Experiment gives unstrained WS2 (3R, R3m) a = 3.16, c = 18.45 Å and a density of 7.73 g/cm³. Within PBE+D3(BJ), 3R-WS2 in R3m (-1% uniaxial strain along [0001]) is found to have a unit-cell parameter a of 3.159 Å, a lattice constant c of 17.93 Å, a D_calc of 7.975 g/cc, an avg. NN distance rNN of 2.407 Å, a d_min(S–first shell) of 2.406 Å and a longest S bond length in the first coordination shell of 2.407 Å.

Within DFT-LDA, trigonal ordered GaSe0.75S0.25 in P3m1 is found to have a volume per atom of 23.0 A^3/atom.

Within r2SCAN meta-GGA, monoclinic ordered AuIn0.5Ga0.5O2 in C2/m is found to have a computed Eg^dir of 0.441 eV.

monoclinic PdNiGe2 in P21/m was studied in DFT (PBE), where its formation energy equals -0.36 eV/atom.

Within DFT (PBEsol), trigonal GeSn5 in P3m1 (-1.5% uniaxial strain along [0001]) is found to have a mean ε_trans of 0.361 %.

orthorhombic ordered W0.5Mo0.5N in Pnnm was studied in PET-OMat-S (machine-learned potential), where its Hill shear modulus equals 222.7 GPa and its modulus of elasticity (Hill average) equals 551.2 GPa.

Within PBEsol+D3, Mg2TlAl in F-43m is found to have a density of states N(E) averaged over approximately EF ± 0.2 eV of 0.425 states/eV per atom.

cubic SrPbZrTiO6 in F-43m was studied in DFT (PBE) (remark: doubtful), where its orientationally averaged effective hole mass (harmonic average) equals 1.484 m0.